1. SrZnNi2F8 in Cmmm: HSE06 theoretical minimum direct band gap 6.25 eV
2. Ni5Pt7 in C2: r2SCAN volume 14 Å³/atom